Computed values

rev-vdW-DF2 predicts that PO(OMe)3 adsorbed on bare Cu(111) (molecularly adsorbed at 1.14 per nm²) has a length of the shortest adsorbate-to-surface O-Cu bond of 2.13 angstrom.